First-principles data

Q: What does r2SCAN+D3(BJ) give for a sheet of BiSF (space group Pnma) (1 layer)?
A: The hole conductivity effective mass (directional harmonic mean) is 3.461 m₀.

Q: What does r2SCAN meta-GGA give for ordered WSe0.5Te1.5 (space group P2/m)?
A: The hole conductivity effective mass (directional harmonic mean) is 1.396 m₀.

Q: What does GGA-PBEsol give for Al2BaSe4 (space group Cccm) (remark: doubtful: two programs disagree under PBEsol)?
A: The hole conductivity effective mass (directional harmonic mean) is 0.813 m₀.

Task: estimate the TPSS result for Na6AsPS8 (space group Pm) (remark: doubtful).
Answer: hole conductivity effective mass (directional harmonic mean) 6.069 m₀

Q: What does r2SCAN+D3(BJ)+SOC give for SnZrHfS6 (space group R3)?
A: The hole conductivity effective mass (directional harmonic mean) is 0.882 m₀.

Task: estimate the r2SCAN meta-GGA result for SnZr3O8 (space group Immm).
Answer: hole conductivity effective mass (directional harmonic mean) 1.856 m₀ and formation energy referenced to the P42/mnm phases of SnO2 and ZrO2 18.97 meV/atom

Task: estimate the GGA-PBEsol result for YNbIr2Sb2 (space group Pmn21).
Answer: hole conductivity effective mass (directional harmonic mean) 0.556 m₀, GH 65.95 GPa, E_Hill 172.0 GPa, Poisson's ratio (Hill) 0.304 and longitudinal acoustic velocity (polycrystalline average) 4.691 km/s

Task: estimate the r2SCAN meta-GGA result for ZnCaO2 (space group P3121).
Answer: hole conductivity effective mass (directional harmonic mean) 3.558 m₀

Q: What does BEEF-vdW give for ordered Cd0.2Zn0.8Se0.2Te0.8 (space group Imm2)?
A: The hole conductivity effective mass (directional harmonic mean) is 0.196 m₀.

Task: estimate the rVV10 result for a two-dimensional structure of cadmium bromide (space group P63mc) (thickness of 4 layers) (remark: doubtful: two programs disagree under rVV10).
Answer: hole conductivity effective mass (directional harmonic mean) 3.267 m₀

Task: estimate the rSCAN result for In2BiSbO8 (space group Immm) (remark: doubtful: the gap is so narrow that the bands may be inverted).
Answer: hole conductivity effective mass (directional harmonic mean) 1.541 m₀

Q: What does HSE06 hybrid DFT give for Ga2ZnS2TeSe (space group P1)?
A: The hole conductivity effective mass (directional harmonic mean) is 0.405 m₀ and the formation energy referenced to the P1 phases of ZnGa2S2Te2 and ZnGa2S2Se2 is 4.711 meV/atom.

Task: estimate the r2SCAN+D3(BJ)-ATM result for a two-dimensional structure of zirconium diselenide (space group R-3m) (thickness of 2 layers).
Answer: hole conductivity effective mass (directional harmonic mean) 0.203 m₀

Q: What does r2SCAN+D3(BJ) give for a sheet of La2GeI2 (space group P-3m1) (2 layers) (remark: doubtful)?
A: The hole conductivity effective mass (directional harmonic mean) is 0.433 m₀.

Q: What does r2SCAN meta-GGA give for zinc metastannate (space group Pnc2)?
A: The hole conductivity effective mass (directional harmonic mean) is 1.575 m₀.

Q: What does HSE06 hybrid DFT give for B4P3Sb (space group I-42m)?
A: The hole conductivity effective mass (directional harmonic mean) is 0.272 m₀.

Q: What does DFT-LDA give for a sheet of HRhS2 (space group Pmn21) (3 layers) (remark: doubtful)?
A: The hole conductivity effective mass (directional harmonic mean) is 0.952 m₀.

Q: What does r2SCAN+rVV10 give for Mo3Se2S2Te2 (space group Cm)?
A: The hole conductivity effective mass (directional harmonic mean) is 0.995 m₀, the GH is 33.25 GPa, the E_Hill is 80.97 GPa, the formation energy referenced to the Cm phases of Mo3S4Te2 and Mo3Se4Te2 is 7.316 meV/atom and the Poisson's ratio (Hill) is 0.217.

Q: What does SCAN+rVV10 give for ordered GaP0.2As0.8 (space group I-4m2)?
A: The hole conductivity effective mass (directional harmonic mean) is 0.113 m₀.

Task: estimate the HSE06 hybrid DFT result for Rb2H2Te (space group C2/c) (remark: doubtful).
Answer: hole conductivity effective mass (directional harmonic mean) 3.201 m₀

Task: estimate the GGA-PBEsol result for AuK2I3Br2 (space group P-1) (remark: doubtful: the gap is so narrow that the bands may be inverted).
Answer: hole conductivity effective mass (directional harmonic mean) 0.116 m₀

Q: What does HISS give for yttrium oxide (space group C2/m)?
A: The hole conductivity effective mass (directional harmonic mean) is 0.915 m₀, the GH is 55.19 GPa, the E_Hill is 148.4 GPa, the C11 is 278.2 GPa, the C12 is 156.7 GPa and the C13 is 103.2 GPa.
Experimentally, Y2O3 (Ia-3) has a shear modulus of 67 GPa. Experimentally, Y2O3 (cubic, Ia-3) has a Young's modulus of 165 GPa (ceramic).

Task: estimate the r2SCAN meta-GGA result for ordered YAgTe0.25Se1.75 (space group P3m1).
Answer: hole conductivity effective mass (directional harmonic mean) 0.359 m₀

Q: What does r2SCAN meta-GGA give for SrScCuTe3 (space group Cmcm)?
A: The hole conductivity effective mass (directional harmonic mean) is 0.308 m₀.

Task: estimate the EV93 result for Lu2Ba3O6 (space group I4/mmm).
Answer: hole conductivity effective mass (directional harmonic mean) 1.562 m₀

Q: What does rVV10 give for a sheet of W4MoS6Te4 (space group Cm) (2 layers)?
A: The hole conductivity effective mass (directional harmonic mean) is 2.050 m₀.

Q: What does r2SCAN meta-GGA give for Ag2RaSiSe4 (space group I222)?
A: The hole conductivity effective mass (directional harmonic mean) is 0.390 m₀.

Q: What does HSE06 hybrid DFT give for cesium selenite (space group P-3m1) (remark: doubtful)?
A: The hole conductivity effective mass (directional harmonic mean) is 2.516 m₀.

Q: What does r2SCAN+rVV10 give for a sheet of Sn2PtSe6 (space group R-3) (1 layer) (remark: doubtful: two programs disagree under rev-vdW-DF2)?
A: The hole conductivity effective mass (directional harmonic mean) is 0.791 m₀.

Task: estimate the GGA-PBEsol result for ordered K2Na0.25Li0.75P (space group Imm2).
Answer: hole conductivity effective mass (directional harmonic mean) 0.895 m₀ and formation energy referenced to the P63/mmc phases of K2NaP and K2LiP 6.432 meV/atom

Q: What does GGA-PBEsol give for tetragonal ruthenium sesquisilicide (space group P-4c2)?
A: The hole conductivity effective mass (directional harmonic mean) is 0.379 m₀.
Experimentally, Ru2Si3 (orthorhombic, Pbcn) has a hole mass of 7.5 m_e (Hall mobility and Seebeck).

Q: What does optB88-vdW give for Sr2CN2F2 (space group P-3m1) (remark: doubtful)?
A: The hole conductivity effective mass (directional harmonic mean) is 5.887 m₀.